DFT (r2SCAN) gives Zn4Cu2GeSi in P-6m2 (on the lattice of Rh2Zn4GeSi) a density of states within about 0.2 eV of the Fermi level of 0.300 states/eV per atom.